Calculations on an atomically thin sheet of germanium monosulfide (GeS) (at the lattice parameters of GeSe) with DFT-PBEsol yield an electron affinity of 3.61 eV. Calculations on an atomically thin sheet of Sc2SSeTe with DFT-PBE (remark: doubtful) yield an electron affinity of 4.50 eV.